Calculated properties

According to r2SCAN + transition-state theory with a kT/h prefactor, an O vacancy near the interface of HfO₂/SiO₂ on Si(110) (0.5 Å into the amorphous SiO2 from interface 1, the upper (110) face of Si against SiO2, total charge 0, reaction: Si-Si + HF → Si-F + H-Si) (remark: one path at one site in one model; not checked against measurements) has a log10 kr (s⁻¹, ZPE-corrected, T = 125 °C) of -18.6 and a log10 kr (s⁻¹, ZPE-corrected, T = 400 °C) of -5.5.
At the RPBE//rev-vdW-DF2 level, the reaction Rh(cod)(Cp)* → Rh(cod)* + (Cp)* on Rh(211) precovered with 7.3 CO per nm² (1.78 nm² cell, cod: 1,5-cyclooctadiene) shows a transition-state level on the energy profile, with the gas-phase reactant as zero of 2.55 eV and a coverage-induced shift of the transition-state energy from its clean-surface value, both relative to the gas phase of 2.27 eV.
According to r2SCAN, an O atom (of a hydroxyl; neighbours Ga at 2.04 Å (which has 5 O), In at 2.17 Å (5 O), In at 2.49 Å (5 O); H at 1.002 Å; 1.0 Å from the defect) at an O vacancy holding two H (charge +2; as one H on metal and a hydroxyl; the missing O was bonded to 3 In and 1 Ga; nearest metals Ga at 2.0 Å, In at 2.1 Å, In at 2.2 Å, In at 2.4 Å and In at 3.6 Å) in amorphous In-Ga mixed oxide with a molar In-to-Ga ratio of 3:1 (remark: not checked against measurements; a learned potential made the glass; without the cell's charged background, about 0.2 eV higher per unit of positive charge; with the core hole its sign may differ) has an initial-state O 1s core-level binding energy shift relative to the O average in the defect-free film of 0.70 eV and a ΔEB(O 1s, initial state) with respect to the same site in the defect-free cell of 0.88 eV.
According to r2SCAN+rVV10, the band of the bend of CH bonded to two C and Ru (mixed with the C-C stretch of CH bonded to two C and Ru; the 3rd highest in wavenumber of 5 such; 6 modes per cell) at the reacting site after the step RuCp2 → C10H9Ru* + H* (RuCp2 dissociates at a C-H bond of a ring) on (2×2)-O/Ru(0001), 0.25 ML in hcp hollow sites (in-plane cell area of 1.0 nm²) (remark: such values missed their lab check in r2SCAN+rVV10; the product may have lower forms) has a lowest harmonic frequency in the band of 1011 cm-1 and a harmonic wavenumber of the highest mode in the band of 1068 cm-1.
At the r2SCAN on r2SCAN+rVV10 geometries level, Tc-doped 2H-MoS₂ (P63/mmc) with 4.17% of Mo sites substituted (7.7×10²⁰ cm⁻³) (bulk vdW solid, neutral dopant array, undoped-host lattice parameters from r2SCAN+rVV10, site point group mm2, SOC off) (remark: not checked against measurements; another form is close in energy, and other methods may prefer it) shows a height of the K conduction valley above the conduction band minimum, undoped host of 0.065 eV.
At the r2SCAN+rVV10 level, the reaction O-H* + Ti(C5Me5)(OMe)3 → O-Ti(C5Me5)(OMe)2* + MeOH (first ligand exchange) on α-Al₂O₃(0001) hydroxylated to 15.3 bridging OH/nm² (in-plane supercell area of 1.37 nm²) shows an energy of the slab's highest occupied state with respect to vacuum prior to reaction of -5.57 eV, a vacuum-aligned lowest empty level of the slab before the surface reaction of -0.60 eV, a surface-normal dipole of the simulation cell at the TS minus that of the surface before reaction (positive outwards) of 0.04 e Å and a Hirshfeld net atomic charge of the reacting hydrogen in the activated complex of 0.09 e.
At the ωB97M-V/SMD//B3LYP-D4 level, the third transition state in the aqueous cleavage of the Si-O bond of Si(NH2)3-OSiH3 (a cluster model of silicon oxynitride) by F⁻ with NH4⁺ (3 further explicit waters, etchant at 1 mol/L, its parts already together, associative path; at this point: Si-F forms) shows a Si-O WBO (bond to leaving group) of 0.67, an IAO-derived charge of the silicon center of 1.81 e, an IAO partial charge of the leaving oxygen atom of -1.01 e and a bond order (Wiberg) of the nascent Si–F bond of 0.09.
According to HSE06, a nearest-neighbor Vac_Ga–S_O pair in β-Ga₂O₃ (C2/m) (4 O around the Ga site (mean 1.84 Å) and 3 Ga around the O site (mean 1.87 Å), M = 0 μ_B for charge +1, 1 μ_B for charge 0) (remark: one charge is never the lowest (negative U); the same atoms are lower as another defect; it has rearranged away from the named sites; from an extrapolated curve; such barriers missed their lab check, and real ones can be far lower) has a classical activation energy for electron capture at charge +1, from the CC diagram of 0.66 eV and a non-radiative electron-capture barrier by Marcus theory, starting from charge state +1 of 0.45 eV.
At the LAK on r2SCAN geometries level, a hydroxyl's H at interstitial H (charge +1) in amorphous Ga-Zn mixed oxide with a molar Ga-to-Zn ratio of 1:2 (remark: such values missed their lab check, which had only other elements; a learned potential made the glass; most sites include a lasting rearrangement of the glass) shows a mean ²H abs(C_Q), 3 sites whose O is bonded to 2 Zn of 0.259 MHz and a mean ²H abs(C_Q), 9 sites whose O is bonded to 3 Zn of 0.259 MHz.
At the DD-r2SCAN level, the point defect Sb_Ga in ZB GaAs (spin state with total moment 0 μB for defect charge +2 and 1 μB for defect charge +1) (remark: such values missed their lab check) shows a free-to-bound emission linewidth at 0 K (electron capture in charge state +2) of 0.14 eV and a luminescence band width at 0 K for capture of a hole by the defect with charge +1 of 0.14 eV.
At the r2SCAN ΔSCF level, a nearest-neighbor Ti_Zr–Mg_Zr pair in monoclinic ZrO₂ (P2₁/c) (charge -2, atom: Mg with 7 O at 2.08 to 2.53 Å, part of the defect) (remark: such values missed their lab check, which had only other elements; the frozen core may make Mg's shifts 10 to 20% too large) shows a Mg 2p XPS chemical shift vs. Mg on the Zr site (q = -2) of 0.16 eV, an initial-state component of the Mg 2p XPS chemical shift, referenced to magnesium substituting for zirconium in the -2 charge state of 0.16 eV and a final-state relaxation contribution to the Mg 2p BE shift (reference: Mg on the Zr sublattice at charge -2) of 0.00 eV.
According to r2SCAN+rVV10//rev-vdW-DF2, dissociation of adsorbed Si₂H₆ into 2 adsorbed SiH₃ on Mo(110) at a F precoverage of 7.1 nm⁻² (in-plane cell area 1.12 nm²) (remark: the same calculation in rev-vdW-DF2 missed its lab check on clean surfaces' barriers; the layer rearranges into a higher form than its reference, and a lower one may exist; an adsorbate has partly split; an adsorbed state may be short-lived; it may split as it lands; no saddle, and the path may rise further) has a barrier along the proposed path, relative to the adsorbed reactant of 0.41 eV.
At the r2SCAN+rVV10 level, a surface Ge atom (bonded to H and 2 Ge, and to N of the adsorbate; 1.7 Å below the adsorbate-free surface's top heavy atom) beside reacted NF3 (split into F2N (on Ge) and F (on Ge)) on Ge(100)-(2×1), with one OH and one H on each dimer, and every OH on the same side of the row (coverage 0.78 per nm²) (remark: other products may be lower) shows a Ge–H bond length of 1.53 Å, a Ge-Ge bond distance of 2.43 Å and a surface–adsorbate Ge–N bond length of 1.97 Å.
At the DD-RSH-CAM level, the point defect Sr_Y in yttrium aluminum garnet (Y₃Al₅O₁₂) (remark: a charge may not be stable; the host's gap may be too wide; this method missed its lab check) shows a (1−/0) acceptor level above the valence band of 2.12 eV and a (1−/0) acceptor level below the conduction band of 5.96 eV.
According to r2SCAN molecular dynamics, the recoil ejection of O from the surface of Si₀.₅Ge₀.₅ (100) (2×1) dimer-reconstructed surface, one H per dimer atom, with 3.3 extra O/nm² (1.22 nm² slab at 0 K, O launched along the outward normal from 1.36 Å below the top atom, 2 bonds to substrate Si) (remark: not checked against measurements) has an estimated residual outward kinetic energy of O after escape, for a recoil energy of 12.35 eV of 0.28 eV.
According to LAK on r2SCAN geometries, an O atom (bonded to 3 In; 3.83 Å from the defect) at an O vacancy with one H 2.1 Å away (charge -1; as H on metal; the missing O was bonded to 3 In; the metals nearest to the vacant site are In at 1.6 Å, In at 1.8 Å, In at 2.1 Å, In at 3.6 Å and In at 3.8 Å) in am-In₂O₃ (remark: such values missed their lab check; a learned potential made the glass; it may ionize in a larger cell; metals trap two of the electrons, and in HSE06 such forms are almost never as stable as charge +1) has a ¹⁷O NMR quadrupolar coupling parameter C_Q of 4.46 MHz.
According to LAK on r2SCAN geometries, an O atom (bonded to 2 In and 1 Zn; 3.28 Å from the defect) at an O vacancy with one H 2.1 Å away (charge -1; as H on metal; the missing O was bonded to 2 In and 2 Zn; the metals nearest to the vacant site are In at 1.4 Å, Zn at 2.2 Å, Zn at 2.6 Å, Zn at 2.7 Å and In at 2.7 Å) in amorphous indium gallium zinc oxide with an atomic ratio of In:Ga:Zn = 5:1:6 (remark: such values missed their lab check; a learned potential made the glass; the structure isn't a minimum in HSE06; it may ionize in a larger cell; metals trap two of the electrons, and in HSE06 such forms are almost never as stable as charge +1) has a ¹⁷O NMR quadrupolar coupling parameter C_Q of 5.00 MHz.
According to RPBE, ZnO (P63mc) (wurtzite structure, in uniaxial strain normal to (11-20), lateral lattice held) (remark: past the first instability in r2SCAN) has a Cauchy stress at 21% tensile strain of 19.8 GPa and a Cauchy stress at 24% tensile strain of 19.0 GPa.
At the PBEsol level, diffusion of the interstitial O along the coincidence interface of tetragonal WSi2(110) with Si-terminated 3C-SiC(111) (matched at 4:9 surface cells, rotated by 0.2°, SiC strained by -1.7% and -2.5%) (remark: the same calculation in r2SCAN missed its lab check; an idealized interface) shows a migration barrier Em, [-111] direction of 1.90 eV, a migration energy in the plane, orthogonal to [-111] of 1.90 eV, a lowest-direction migration energy relative to bulk of 0.94 eV and a migration barrier in the easiest direction minus the bulk's, plus the segregation energy of -3.20 eV.
According to HSE06, a nearest-neighbor Sn_Si–B_Si pair in quartz (SiO₂) (P3₂21) (charge-state-specific ground-state geometry) (remark: the supercell may bias an open shell's anisotropy; not checked against measurements) has a change in defect formation energy at -1.5% volumetric strain under hydrostatic deformation, charge state 0 of -5 meV, a change in defect formation energy at +1.5% volumetric strain under hydrostatic deformation, charge state 0 of 10 meV, a strain-induced shift in formation energy under -2% in-plane biaxial strain on (001), charge state q = 0 of -52 meV, a strain-induced shift in formation energy under +2% in-plane biaxial strain on (001), charge state q = 0 of 62 meV, a strain-induced shift in formation energy for the lowest-energy defect orientation, uniaxial stress along [100], -1% strain, q = 0 of -48 meV and a strain-induced shift in formation energy for the lowest-energy defect orientation, uniaxial stress along [100], +1% strain, q = 0 of -18 meV.
At the HSE06 ΔSCF level, a Ga atom (bonded to 3 N at 1.86 to 1.88 Å; 2.0 Å from the defect's centre; 4.1 Å into the GaN from the interface at the Ga face (0001) of GaN) at interstitial H (charge +1; 2.2 Å into the GaN from the interface at the Ga face (0001) of GaN) in a stack of Al₂O₃ film on the GaN(0001) substrate (remark: atoms' shifts narrowly missed their lab check; one small model of the interface; the glass has partly ordered) shows a Ga 2p binding energy minus its average over interior sites of the GaN without the defect of 1.24 eV.
According to r2SCAN with HSE06 band edges, the point defect Se_O in HfZrO₄ (P2₁) (ordered alloy, 2a site coordinated by 2 Zr, 1 Hf and 1 O at an average distance of 2.21 Å) has a 0–0 transition energy for electron capture starting from charge state +2 of 3.57 eV, a relaxation energy for electron capture in charge state +2 of 2.39 eV, an average vibrational quantum for electron capture by a centre of charge +2 of 45 meV, a lower-bound Huang-Rhys factor for capture of an electron by the defect with charge +2 of 52.6, a classical electron capture barrier ΔEb (initial charge +2) of 0.15 eV and a free-to-bound emission linewidth at 300 K (electron capture in charge state +2) of 0.92 eV.
According to r2SCAN, an O atom (bonded to 1 In, 1 Ga and 2 Zn; 2.61 Å from the defect) at an O vacancy holding one H (charge -1; as H on metal; the missing O was bonded to 2 In and 2 Zn; nearest metals In at 2.0 Å, Zn at 2.0 Å, In at 2.1 Å, Zn at 2.3 Å and Ga at 3.4 Å) in amorphous indium gallium zinc oxide with an atomic ratio of In:Ga:Zn = 2:1:2 (remark: not checked against measurements; a learned potential made the glass; it may ionize in a larger cell; metals trap two of the electrons, and in HSE06 such forms are almost never as stable as charge +1; without the cell's charged background, about 0.2 eV higher per unit of positive charge; with the core hole its sign may differ) has an initial-state O 1s core-level binding energy shift relative to the O average in the defect-free film of 0.33 eV and a ΔEB(O 1s, initial state) with respect to the same site in the defect-free cell of -0.03 eV.
According to HSE06 on r2SCAN geometries, rutile GeO2 (P42/mnm) with W on 6.25% of the Ge sites (2.2×10²¹ cm⁻³) (periodic array of neutral dopants, at the undoped r2SCAN lattice, site symmetry mmm, no spin-orbit coupling) (remark: not checked against measurements; another form is close in energy, and other methods may prefer it) has a calculated centroid of the second-lowest majority-spin W-d-derived gap state relative to E_VBM of 3.05 eV, a calculated bottom of the second-lowest majority-spin W d level in the gap (above the valence band edge) of 3.02 eV, a calculated top of the second-lowest majority-spin W d level in the gap (above the valence band edge) of 3.09 eV, a fractional occupation of the second-lowest majority-channel W d level in the gap of 100 % and a share on W of the second-lowest majority-spin W d level in the gap of 70 %.